Simulation summary

1. C13H12Cl2N4OPb [P-1]: r²SCAN+rVV10 occupation n_6s per Pb atom 2.0, lead 6s band centre (filled states only, valence band top at zero) -5.57 eV, occupation n_6p per Pb atom 1.0, lead 6p band centre (filled states only, valence band top at zero) -2.61 eV, occupation n_2p per C atom 2.7, carbon 2p band centre (filled states only, valence band top at zero) -5.36 eV
2. NiScGaO4 [Imma]: r²SCAN+U occupation n_3d per Ni atom 8.2, nickel 3d band centre (filled states only, valence band top at zero) -2.77 eV, occupation n_3d per Sc atom 1.2, scandium 3d band centre (filled states only, valence band top at zero) -3.55 eV, occupation n_4s per Ga atom 0.5, gallium 4s band centre (filled states only, valence band top at zero) -6.23 eV
3. Lu₅Au₂Te₂ [Cmce]: r²SCAN+rVV10 occupation n_5s per Te atom 1.6, E_F-referenced center of mass of the occupied Te 5s partial DOS -12.47 eV, occupation n_5p per Te atom 4.5, E_F-referenced center of mass of the occupied Te 5p partial DOS -4.12 eV
4. θ-dinickel silicide [P6₃/mmc]: r2SCAN occupation n_3d per Ni atom 8.9, E_F-referenced center of mass of the occupied Ni 3d partial DOS -2.43 eV, occupation n_3p per Si atom 3.1, E_F-referenced center of mass of the occupied Si 3p partial DOS -5.04 eV
5. AgCuAsS4 [I-4]: r2SCAN occupation n_4p per As atom 2.7, occupation n_3p per S atom 4.6, E_F-referenced center of mass of the occupied S 3p partial DOS -3.02 eV
6. Ba₂SrTeO₆ [Fm-3m]: r2SCAN occupation n_5p per Ba atom 5.9, barium 5p band centre (filled states only, valence band top at zero) -11.05 eV, occupation n_5s per Te atom 0.7, tellurium 5s band centre (filled states only, valence band top at zero) -8.39 eV, occupation n_5p per Te atom 1.2, tellurium 5p band centre (filled states only, valence band top at zero) -4.55 eV
7. Hf₂ZrNi₄Bi₂Sb₂ [I-42m]: r2SCAN occupation n_5d per Hf atom 3.1, hafnium 5d band centre (filled states only, valence band top at zero) -2.46 eV, occupation n_4d per Zr atom 3.2, zirconium 4d band centre (filled states only, valence band top at zero) -2.20 eV, occupation n_3d per Ni atom 8.9, nickel 3d band centre (filled states only, valence band top at zero) -1.96 eV
8. CePaO4 [R-3m]: r2SCAN occupation n_5f per Pa atom 1.5, protactinium 5f band centre (filled states only, valence band top at zero) -4.81 eV, occupation n_2p per O atom 4.6, oxygen 2p band centre (filled states only, valence band top at zero) -5.17 eV
9. BaAu₂Ga₅ [Immm]: r2SCAN occupation n_4p per Ga atom 2.2, E_F-referenced center of mass of the occupied Ga 4p partial DOS -3.75 eV
10. PbTbCuSe₃ [Pnma]: r2SCAN occupation n_4p per Se atom 4.7, selenium 4p band centre (filled states only, valence band top at zero) -2.73 eV
11. Pd₄SbAs [Cmc2₁]: r2SCAN occupation n_4d per Pd atom 9.3, E_F-referenced center of mass of the occupied Pd 4d partial DOS -3.18 eV, occupation n_5s per Sb atom 1.6, E_F-referenced center of mass of the occupied Sb 5s partial DOS -10.08 eV, occupation n_5p per Sb atom 3.3, E_F-referenced center of mass of the occupied Sb 5p partial DOS -4.18 eV
12. MnRhPd₁₄ [Amm2]: r2SCAN occupation n_3d per Mn atom 5.4, E_F-referenced center of mass of the occupied Mn 3d partial DOS -2.74 eV, occupation n_4d per Rh atom 8.2, E_F-referenced center of mass of the occupied Rh 4d partial DOS -2.42 eV, occupation n_4d per Pd atom 9.3, E_F-referenced center of mass of the occupied Pd 4d partial DOS -2.63 eV
13. AgFeV₂O₇ [P-1]: r²SCAN+U occupation n_4d per Ag atom 9.8, silver 4d band centre (filled states only, valence band top at zero) -1.65 eV, occupation n_3d per Fe atom 5.6, iron 3d band centre (filled states only, valence band top at zero) -6.47 eV, occupation n_3d per V atom 2.9, vanadium 3d band centre (filled states only, valence band top at zero) -4.12 eV
14. YAgAu2 [Fm-3m]: r2SCAN occupation n_4d per Y atom 2.2, E_F-referenced center of mass of the occupied Y 4d partial DOS -3.08 eV, occupation n_4d per Ag atom 9.8, E_F-referenced center of mass of the occupied Ag 4d partial DOS -4.71 eV, occupation n_5d per Au atom 9.7, E_F-referenced center of mass of the occupied Au 5d partial DOS -4.77 eV
15. C₂H₈Cl₅Hg₂N [P2₁/c]: r²SCAN+rVV10 occupation n_2p per C atom 3.2, carbon 2p band centre (filled states only, valence band top at zero) -4.64 eV, occupation n_3p per Cl atom 5.6, chlorine 3p band centre (filled states only, valence band top at zero) -1.63 eV
16. ZrTi₂Ga₅ [I4/mmm]: r2SCAN occupation n_4d per Zr atom 3.3, E_F-referenced center of mass of the occupied Zr 4d partial DOS -2.56 eV, occupation n_3d per Ti atom 3.0, E_F-referenced center of mass of the occupied Ti 3d partial DOS -1.54 eV, occupation n_4s per Ga atom 1.1, E_F-referenced center of mass of the occupied Ga 4s partial DOS -6.79 eV
17. Tl₃CoCl₅ [I4/mcm]: r²SCAN+U+rVV10 occupation n_6s per Tl atom 1.9, thallium 6s band centre (filled states only, valence band top at zero) -3.22 eV, occupation n_6p per Tl atom 0.8, occupation n_3d per Co atom 7.2, cobalt 3d band centre (filled states only, valence band top at zero) -3.46 eV, occupation n_3p per Cl atom 5.5
18. PdRh₃Te₈ [C2/m]: r²SCAN+rVV10 occupation n_4d per Pd atom 9.1, E_F-referenced center of mass of the occupied Pd 4d partial DOS -3.73 eV, occupation n_4d per Rh atom 8.4, E_F-referenced center of mass of the occupied Rh 4d partial DOS -2.61 eV, occupation n_5s per Te atom 1.8, E_F-referenced center of mass of the occupied Te 5s partial DOS -11.50 eV
19. Ti₂Rh₅As [Pbam]: r2SCAN occupation n_3d per Ti atom 2.7, E_F-referenced center of mass of the occupied Ti 3d partial DOS -3.14 eV, occupation n_4d per Rh atom 8.3, E_F-referenced center of mass of the occupied Rh 4d partial DOS -3.23 eV, occupation n_4s per As atom 1.5, E_F-referenced center of mass of the occupied As 4s partial DOS -13.04 eV
20. Zn₃Ta₁₄S₂₄ [P1]: r2SCAN occupation n_3d per Zn atom 10, E_F-referenced center of mass of the occupied Zn 3d partial DOS -8.73 eV, occupation n_5d per Ta atom 4.0, E_F-referenced center of mass of the occupied Ta 5d partial DOS -3.80 eV, occupation n_3p per S atom 4.5, E_F-referenced center of mass of the occupied S 3p partial DOS -4.91 eV
21. BaLaPt₂ [R-3m]: r2SCAN occupation n_5p per Ba atom 6.0, E_F-referenced center of mass of the occupied Ba 5p partial DOS -13.61 eV, occupation n_5d per La atom 2.0, E_F-referenced center of mass of the occupied La 5d partial DOS -3.03 eV, occupation n_4f per La atom 0.2, E_F-referenced center of mass of the occupied La 4f partial DOS -2.58 eV
22. V₄Mo₂Al₃C₃ [C2/c]: r2SCAN occupation n_3d per V atom 3.9, E_F-referenced center of mass of the occupied V 3d partial DOS -2.66 eV, occupation n_4d per Mo atom 5.2, E_F-referenced center of mass of the occupied Mo 4d partial DOS -3.53 eV, occupation n_3p per Al atom 2.3, E_F-referenced center of mass of the occupied Al 3p partial DOS -3.57 eV
23. La₆GeSe₄ [Cmcm]: r²SCAN+rVV10 occupation n_4p per Ge atom 3.0, E_F-referenced center of mass of the occupied Ge 4p partial DOS -1.71 eV, occupation n_4p per Se atom 4.4, E_F-referenced center of mass of the occupied Se 4p partial DOS -4.37 eV
24. Pt₂CuIn [P4/mmm]: r2SCAN occupation n_5p per In atom 2.2, E_F-referenced center of mass of the occupied In 5p partial DOS -4.66 eV
25. Zr₂CoRh [Pmn2₁]: r2SCAN occupation n_4d per Zr atom 3.0, E_F-referenced center of mass of the occupied Zr 4d partial DOS -2.36 eV, occupation n_3d per Co atom 7.9, E_F-referenced center of mass of the occupied Co 3d partial DOS -1.79 eV, occupation n_4d per Rh atom 8.3, E_F-referenced center of mass of the occupied Rh 4d partial DOS -3.12 eV
26. Y4BiAs2Te [P2/m]: r²SCAN+rVV10 occupation n_4d per Y atom 2.0, occupation n_6s per Bi atom 1.6, E_F-referenced center of mass of the occupied Bi 6s partial DOS -11.09 eV, occupation n_6p per Bi atom 3.9, E_F-referenced center of mass of the occupied Bi 6p partial DOS -2.48 eV, occupation n_4s per As atom 1.5
27. Zr₂SbS [R3m]: r2SCAN occupation n_3p per S atom 4.4, E_F-referenced center of mass of the occupied S 3p partial DOS -6.46 eV
28. Mg5Rh6P [Immm]: r2SCAN occupation n_4d per Rh atom 8.7, E_F-referenced center of mass of the occupied Rh 4d partial DOS -2.25 eV, occupation n_3p per P atom 3.5, E_F-referenced center of mass of the occupied P 3p partial DOS -5.22 eV
29. LaCu₂Zn₁₀ [Fmmm]: r2SCAN occupation n_5d per La atom 3.4, E_F-referenced center of mass of the occupied La 5d partial DOS -2.07 eV, occupation n_4f per La atom 0.2, E_F-referenced center of mass of the occupied La 4f partial DOS -1.94 eV, occupation n_3d per Cu atom 9.8, E_F-referenced center of mass of the occupied Cu 3d partial DOS -3.26 eV
30. Sc₂Pd₂Ge₃ [Cmcm]: r2SCAN occupation n_3d per Sc atom 1.9, E_F-referenced center of mass of the occupied Sc 3d partial DOS -2.12 eV, occupation n_4d per Pd atom 9.3, E_F-referenced center of mass of the occupied Pd 4d partial DOS -3.95 eV, occupation n_4s per Ge atom 1.4, E_F-referenced center of mass of the occupied Ge 4s partial DOS -9.43 eV
31. C₇H₅IO [P2₁2₁2₁]: r²SCAN+rVV10 occupation n_5p per I atom 4.9, iodine 5p band centre (filled states only, valence band top at zero) -1.54 eV
32. C9H5N2NiS2 [C2/c]: r²SCAN+rVV10 occupation n_3d per Ni atom 8.5, nickel 3d band centre (filled states only, valence band top at zero) -2.74 eV, occupation n_2p per C atom 2.6, carbon 2p band centre (filled states only, valence band top at zero) -5.78 eV, occupation n_2p per N atom 3.5, nitrogen 2p band centre (filled states only, valence band top at zero) -4.21 eV